DFT results

LDA (VWN) run on CsAgSe (P4/nmm) finished: calculated lowest direct band-gap energy E_dir = 0.519 eV
DSH run on TlAlS2 (I-4m2) finished: calculated lowest direct band-gap energy E_dir = 3.252 eV
PBEsol0+SOC run on Tl2LiAgThO4 (Cm) finished: calculated lowest direct band-gap energy E_dir = 3.028 eV, isotropic shear modulus μ (Hill approximation) = 16.11 GPa, aggregate Young's modulus Y (VRH) = 42.09 GPa, ν_VRH = 0.307, longitudinal wave velocity of the polycrystalline aggregate = 2.683 km s⁻¹, shear sound speed (polycrystalline) = 1.416 km s⁻¹
mBEEF run on YLuAl2O6 (R-3), in the unit cell of YScAl2O6 finished: calculated lowest direct band-gap energy E_dir = 5.687 eV
HISS run on InGa3As2P2 (Amm2) finished: calculated lowest direct band-gap energy E_dir = 1.625 eV
GW (G0W0 from PBE) run on HfZr2TiO8 (Pm), +3% biaxial strain in the (001) plane finished: calculated lowest direct band-gap energy E_dir = 5.717 eV
HSE06 run on Sc6GaN7 (Immm) finished: calculated lowest direct band-gap energy E_dir = 1.525 eV
PBEsol run on ordered Cs1.5Rb0.5Te (P-4m2), biaxially strained by +1.5% in the (001) plane, cell otherwise fixed finished: calculated lowest direct band-gap energy E_dir = 1.827 eV
HSE06 run on SnHfO3 (R3m) finished: calculated lowest direct band-gap energy E_dir = 3.694 eV
GLLB-SC run on Li2CdSiSe2STe (Cm), biaxially strained by +2.4% in the (001) plane, cell otherwise fixed finished: calculated lowest direct band-gap energy E_dir = 2.817 eV
AM05 run on InGa2AlP4 (R3m) finished: calculated lowest direct band-gap energy E_dir = 1.043 eV
WC run on Ag2CdI4 (P-42m) finished: calculated lowest direct band-gap energy E_dir = 1.619 eV
LDA run on SrNa2SiTe4 (I222), in the unit cell of SrAg2SiTe4 finished: calculated lowest direct band-gap energy E_dir = 0.760 eV
HSE06 run on Ga3AlAs4 (R3m) finished: calculated lowest direct band-gap energy E_dir = 1.588 eV; vs measured: Ga0.75Al0.25As (alloy, F-43m): band gap 1.81 eV (film, 300 K, direct, reflectivity)
LDA run on Mg3Zn3S2Te3Se (Cm) finished: calculated lowest direct band-gap energy E_dir = 1.471 eV
DD-RSH-CAM run on Sc4Se3SCl4 (Fmm2), biaxially strained by -1% in the (001) plane finished: calculated lowest direct band-gap energy E_dir = 3.083 eV